Calculated properties

Calculations on the (010) surface of monoclinic Ag₂CdSiTe₃S (space group Cm) with r²SCAN yield a surface energy of 0.4 J/m2.